Calculated properties

* CsCuS4(010) surface (#19), terminated by S over CuS: r2SCAN+rVV10 surface energy γ 0.35 J/m^2
* HfNiAl (P-62m), (10-10) surface, ending in Hf over Ni: r²SCAN surface energy γ 2.43 J/m^2